First-principles data

Y₂MoMnSi₂C (space group Cm, #8)
functional: DFT (r2SCAN)
average volume of yttrium atoms by Bader partitioning: 14.9 Å3
average volume of molybdenum atoms by Bader partitioning: 17.4 Å3
average volume of manganese atoms by Bader partitioning: 13.1 Å3
average volume of silicon atoms by Bader partitioning: 21.8 Å3
average volume of carbon atoms by Bader partitioning: 14.6 Å3